First-principles data

| Crystal | Functional | Remark | Distance to the nearest Pt atom at the step's foot [Å] | Bader charge at the step's foot [e] | Magnitude of the Hirshfeld spin moment at the step's foot [Bohr magnetons] |
|---|---|---|---|---|---|
| single Hf adatom at an A step (with a square microfacet) of Pt(111) | GGA-PBEsol | the adatom is metastable, as it's lower once it enters or rearranges the surface | 2.54 | 1.67 | 0.00 |